Cu2CdSnTe2S2 (Fmm2) / r²SCAN+D3(BJ) / volume per atom: 25.0 Å³/atom
gallium aluminum nitride GaAlN2 (R3m), under biaxial strain of +2% in the (0001) plane, other dimensions fixed / PET-OMat-S (machine-learned potential) / ΔE vs. the undeformed cell: 12.47 meV per atom / average in-plane stress (tensile positive): 8.531 GPa
SrCaMgAsP (Cmc2_1) / DFT-PBEsol / Debye characteristic temperature from elastic data: 346.4 K
NiZnAl intermetallic (Pmmm) / SevenNet-0 (machine-learned potential) (remark: doubtful: it relaxed to a cell whose proportions differ from the given one's by over 8%; without LO-TO splitting) / top zone-centre optical mode: 347 cm⁻¹